Computed values

crystal & space group & system & theory & remark & result \\
\hline
VIrCo & P63/mmc & +1.5% biaxial strain in the (0001) plane & hybrid DFT (HSE06) & - & D(E) averaged from about 0.2 eV below to about 0.2 eV above E$_F$ 0.438 states/eV per atom; ΔE vs. the undeformed cell 10.86 meV atom⁻¹; average in-plane stress (tensile positive) 9.679 GPa \\
CaZnSi & P63/mmc & - & DFT (r2SCAN) & - & D(E) averaged from about 0.2 eV below to about 0.2 eV above E$_F$ 0.205 states/eV per atom \\
trigonal NScTi & #156 & lattice fixed to that of ScZrN & hybrid DFT (HSE06) & - & D(E) averaged from about 0.2 eV below to about 0.2 eV above E$_F$ 0.597 states/eV per atom; mean magnitude of the group velocity on the Fermi surface 3.323 10⁵ m/s \\
ZrS & P4/nmm & - & hybrid DFT (HSE06) & - & D(E) averaged from about 0.2 eV below to about 0.2 eV above E$_F$ 0.548 states/eV per atom; mean magnitude of the group velocity on the Fermi surface 5.666 10⁵ m/s \\
orthorhombic LaNiO$_3$ & #74 & strained +0.75% in shear between [010] and [001] & optB88-vdW & - & D(E) averaged from about 0.2 eV below to about 0.2 eV above E$_F$ 0.312 states/eV per atom \\
cubic Ru$_2$VZr & #225 & - & DFT (PBEsol) & - & D(E) averaged from about 0.2 eV below to about 0.2 eV above E$_F$ 1.228 states/eV per atom; mean magnitude of the group velocity on the Fermi surface 2.387 10⁵ m/s; isotropic shear modulus μ (Hill approximation) 66.72 GPa; aggregate Young's modulus Y (VRH) 182.2 GPa; elastic stiffness c11 318.0 GPa; elastic stiffness c12 180.0 GPa \\
hexagonal Se$_2$SnTa & #187 & - & LAK & - & D(E) averaged from about 0.2 eV below to about 0.2 eV above E$_F$ 0.374 states/eV per atom; mean magnitude of the group velocity on the Fermi surface 5.499 10⁵ m/s \\
orthorhombic AsGe$_2$PRu$_4$Sr$_2$ & #38 & (100) biaxial strain, ε = +2% & r²SCAN+rVV10 & doubtful & D(E) averaged from about 0.2 eV below to about 0.2 eV above E$_F$ 0.435 states/eV per atom \\
orthorhombic Rh$_5$Zn & #65 & - & r²SCAN+SOC & - & D(E) averaged from about 0.2 eV below to about 0.2 eV above E$_F$ 1.239 states/eV per atom \\
tetragonal Ca$_2$GaIrN & #123 & - & r²SCAN+SOC & - & D(E) averaged from about 0.2 eV below to about 0.2 eV above E$_F$ 0.474 states/eV per atom \\
orthorhombic AuTa$_4$ & #69 & - & DFT (PBEsol) & - & D(E) averaged from about 0.2 eV below to about 0.2 eV above E$_F$ 0.953 states/eV per atom; isotropic shear modulus μ (Hill approximation) 52.25 GPa; aggregate Young's modulus Y (VRH) 144.6 GPa; Poisson's ratio (Hill) 0.384; longitudinal acoustic velocity (polycrystalline average) 3.978 km/s; polycrystalline shear wave velocity 1.726 km/s \\
orthorhombic CrPt$_4$V & #47 & uniaxial [010] strain of +3%, laterally clamped & AM05 & - & D(E) averaged from about 0.2 eV below to about 0.2 eV above E$_F$ 0.905 states/eV per atom; spin polarization near E$_F$ 17.70 %; largest single-site spin moment (m$_{max}$) 1.879 μB \\
monoclinic RuTa$_5$ & #12 & - & BEEF-vdW & - & D(E) averaged from about 0.2 eV below to about 0.2 eV above E$_F$ 0.728 states/eV per atom \\
TaAu5 & P-62m & - & r²SCAN+SOC & - & D(E) averaged from about 0.2 eV below to about 0.2 eV above E$_F$ 0.344 states/eV per atom \\
tetragonal GaZn$_2$Zr & #123 & - & optB86b-vdW & - & D(E) averaged from about 0.2 eV below to about 0.2 eV above E$_F$ 0.319 states/eV per atom; mean magnitude of the group velocity on the Fermi surface 6.265 10⁵ m/s \\
trigonal Hf$_2$Te$_6$Ti & #164 & (0001) biaxial strain, ε = -2% & r²SCAN+D3(BJ) & - & D(E) averaged from about 0.2 eV below to about 0.2 eV above E$_F$ 0.312 states/eV per atom; ΔE vs. the undeformed cell 7.883 meV atom⁻¹; average in-plane stress (tensile positive) -2.024 GPa \\
monoclinic Ca$_2$Cl$_3$O$_2$ & #12 & -3% uniaxial strain parallel to [100] & AM05 & - & D(E) averaged from about 0.2 eV below to about 0.2 eV above E$_F$ 0.660 states/eV per atom \\
Heusler Pd$_2$ScSn & #225 & uniaxial [001] strain of +3%, laterally clamped & DFT-LDA & - & D(E) averaged from about 0.2 eV below to about 0.2 eV above E$_F$ 0.513 states/eV per atom; mean magnitude of the group velocity on the Fermi surface 4.826 10⁵ m/s \\
tetragonal Cu$_8$NiPt & #83 & (001) biaxial strain, ε = +0.8% & DFT (r2SCAN) & doubtful & D(E) averaged from about 0.2 eV below to about 0.2 eV above E$_F$ 0.428 states/eV per atom \\
cubic AgCa$_3$ & #221 & - & vdW-DF3-opt1 & - & D(E) averaged from about 0.2 eV below to about 0.2 eV above E$_F$ 0.955 states/eV per atom; mean magnitude of the group velocity on the Fermi surface 2.906 10⁵ m/s \\
cubic GaZr$_3$ & #221 & - & DFT (PBEsol) & - & D(E) averaged from about 0.2 eV below to about 0.2 eV above E$_F$ 0.695 states/eV per atom; mean magnitude of the group velocity on the Fermi surface 3.732 10⁵ m/s; Drude plasma energy ħω_p averaged over directions 4.086 eV; (ρλ)_avg over directions 13.75 10⁻¹⁶ Ω m² \\
hexagonal AgCu & #191 & lattice fixed to that of CuIn & DFT (PBEsol) & - & D(E) averaged from about 0.2 eV below to about 0.2 eV above E$_F$ 0.323 states/eV per atom \\
HfAuCuZn & F-43m & - & r²SCAN+SOC & - & D(E) averaged from about 0.2 eV below to about 0.2 eV above E$_F$ 0.344 states/eV per atom; mean magnitude of the group velocity on the Fermi surface 5.992 10⁵ m/s \\
trigonal Ag$_2$IrMg$_6$ & #164 & - & AM05 & - & D(E) averaged from about 0.2 eV below to about 0.2 eV above E$_F$ 0.373 states/eV per atom \\